Computed values

compound, symmetry, case, functional, remark, result
Si₂CGe(11-20), "R3m, #160", 5.1 Å thin film, DFT-LDA, -, mean density of states in a window of roughly ±0.2 eV centred on E_F 0.320 states/eV per atom
WP, P-6m2, "neutral P vacancy, 36-atom cell", GGA-PBEsol, -, mean density of states in a window of roughly ±0.4 eV centred on E_F 0.461 states/eV per atom
Mo₂WSeS₅, -, two-dimensional crystal, GGA-PBE, doubtful, electron affinity (EA) 3.84 eV
InGaBi₂(001), "P-4m2, #115", 19.2 Å thin film, PET-OMat-S (machine-learned potential), -, E_surf 0.17 J m-2
Cu2TlSe2, I4/mmm, "(101) surface, 11.0 Å film", GGA-PBEsol, -, average distance from each atom to its closest neighbor 2.542 angstrom; film thickness measured between the outermost atomic centers 10.32 angstrom; shortest interatomic distance 2.307 angstrom
YCBr, "C2/m, #12", "Br_C⁰, calculated in a cell of 24 atoms", r²SCAN, -, mean density of states in a window of roughly ±0.4 eV centred on E_F 0.202 states/eV per atom
elemental phosphorus, -, "two-dimensional crystal, +0.8% in-plane biaxial strain", GGA-PBEsol, -, ionisation energy 5.08 eV
Cd5S4Se, R3m, "(11-20) surface, 6.3 Å film", r²SCAN, -, electron affinity (EA) 3.96 eV
NaBa₃N(11-20), "P6₃/mmc, #194", 8.3 Å thin film, r2SCAN+D3(BJ), -, mean density of states in a window of roughly ±0.2 eV centred on E_F 0.939 states/eV per atom
Pt2CuAl6, P-3m1, -, PET-OMAD-S (machine-learned potential), -, arithmetic mean of the Voigt and Reuss shear moduli 42.23 GPa; Young's modulus (Voigt–Reuss–Hill average) 112.3 GPa; elastic constant C11 167.0 GPa; elastic constant C12 80.39 GPa; elastic constant C13 77.13 GPa; elastic constant C33 186.5 GPa
Si₃GeC₂O₄, "C2, #5", "two-dimensional crystal, 2-layer stack", PBE+D3(BJ), -, energy of cleavage 0.40 J m-2
CaF2, -, "(010) film, about 7 Å thick, with Cl for the outermost F", GGA-PBE, -, ionisation energy 8.03 eV
Hf₃TiS₈, "P2/m, #10", "Tiᵢ⁰, calculated in a cell of 24 atoms", r2SCAN+D3(BJ), "doubtful: the moment doesn't fit the electron count, so bands are partly filled on this k-mesh", net spin magnetic moment per cell 0.793 Bohr magnetons; maximum site-projected spin moment 0.356 Bohr magnetons
Ge₃Si, "P3m1, #156", "P_Si (site 2 of 2), 1 of 8 replaced", vdW-DF-cx, doubtful: it includes the strain energy of another functional's geometry, substitutional energy 0.37 eV
MgCd₃O₄, "P-43m, #215", "Cdᵢ⁰, supercell size: 32 atoms, reference: pure elements", GGA-PBE, doubtful: it includes the strain energy of another functional's geometry, energy of formation 2.73 eV
InAlSb2, R3m, "Ge substituting for Al, 1 in 7", SevenNet-0+D3(BJ) (machine-learned potential), -, substitutional energy 0.57 eV
In₄Se₃S, "Pm, #6", "two-dimensional crystal, 1L", r2SCAN+D3(BJ), doubtful, electron affinity (EA) 4.20 eV
NbCoPb(110), "F-43m, #216", 4.2 Å thin film, GGA-PBE, doubtful: it includes the strain energy of another functional's geometry, E_surf 1.36 J m-2
iron rhodium, -, "thin (110)-oriented layer, ~8 Å thick, outermost Fe replaced by Mg", GGA-PBEsol, -, electron work function 4.20 eV
Zn₂SeTe(11-20), "P3m1, #156", 4.1 Å thin film, GGA-PBEsol, -, E_surf 0.26 J m-2
orthorhombic magnesium silicon nitride, -, -, GGA-PBE, doubtful: it includes the strain energy of another functional's geometry, formation energy per atom -1.12 eV per atom
Zr3Te2S, R32, "(10-10) surface, 3.7 Å film", GGA-PBEsol, -, electron work function 4.18 eV
m-hafnium dioxide, -, "Y_Hf, 12.5% Y-doped", GGA-PBE, -, cell length a 5.248 angstrom; b-axis length 5.233 angstrom; c 5.373 angstrom; average nearest-neighbor distance at the 7-coordinate dopant site 2.286 angstrom; relative change in volume per atom 2.409 %
CdInAlO₄(11-20), "R3m, #160", 8.3 Å thin film, GGA-PBEsol, -, E_surf 0.94 J m-2